Calculated properties

[DFT (PBE)] zinc-blende SiGe [F-43m]: shear modulus (Hill average) = 55.32 GPa, Young's modulus (Hill average) = 133.1 GPa, energy relative to the R-3m structure = 8.40 meV/atom